Calculated properties

Crystal, Symmetry, Case, Method, Remark, Result
TiSi₂, Fddd, "randomly distributed C interstitials, 6.2 per 100 lattice sites", r2SCAN on PBEsol geometries, "a cell changed shape, which a film might not allow", rough share of the projected density of states at the Fermi level (on Ti) 80 %; rough share of the projected density of states at the Fermi level (on Si) 17 %; rough share of the projected density of states at the Fermi level (on C) 3 %
VSi₂, P6₂22, "randomly distributed substitutional V on Si sites, 5.8 per 100 lattice sites, or 9% of the Si sites", r2SCAN on PBEsol geometries, -, rough share of the projected density of states at the Fermi level (on V) 94 %; rough share of the projected density of states at the Fermi level (on Si) 6 %
Ni2Al3, P-3m1, "randomly placed interstitial O atoms, 12.0 per 100 lattice sites, begun on the site that a DFT search chose", r2SCAN on PBEsol geometries, the interstitials may not be on their most stable site; many interstitials left their starting site; not fully relaxed, rough share of the projected density of states at the Fermi level (on Al) 14 %; rough share of the projected density of states at the Fermi level (on Ni) 81 %; rough share of the projected density of states at the Fermi level (on O) 5 %
amorphous phase of Mo₅₄Si₃₆C₁₀, -, melt-quenched, r2SCAN on PBEsol geometries, a learned potential made the glass, rough share of the projected density of states at the Fermi level (on Mo) 94 %; rough share of the projected density of states at the Fermi level (on Si) 4 %; rough share of the projected density of states at the Fermi level (on C) 1 %
HfAl₃, I4/mmm, "randomly distributed substitutional Hf on Al sites, D022 structure, 6.2 per 100 lattice sites, or 8% of the Al sites", r2SCAN on PBEsol geometries, -, rough share of the projected density of states at the Fermi level (on Hf) 85 %; rough share of the projected density of states at the Fermi level (on Al) 15 %
amorphous phase of Al₅Mo, -, melt-quenched, r2SCAN on PBEsol geometries, a learned potential made the glass, rough share of the projected density of states at the Fermi level (on Al) 27 %; rough share of the projected density of states at the Fermi level (on Mo) 73 %
IrSi, Pnma, "randomly located silicon vacancy defects (V_Si), 6.0 per 100 lattice sites, or 12% of the Si sites", r2SCAN on PBEsol geometries, "a cell changed shape, which a film might not allow", rough share of the projected density of states at the Fermi level (on Si) 11 %; rough share of the projected density of states at the Fermi level (on Ir) 89 %
NbAl₃, I4/mmm, "site-exchange disorder, D022 structure, long-range order parameter 0.75, where 1 is ordered and 0 random", r2SCAN on PBEsol geometries, -, rough share of the projected density of states at the Fermi level (on Al) 18 %; rough share of the projected density of states at the Fermi level (on Nb) 82 %
Al5W, P6322, "randomly placed Al vacancies, 6.2 per 100 lattice sites, or 8% of the Al sites", r2SCAN on PBEsol geometries, many defects may have changed form on relaxing, rough share of the projected density of states at the Fermi level (on Al) 27 %; rough share of the projected density of states at the Fermi level (on W) 73 %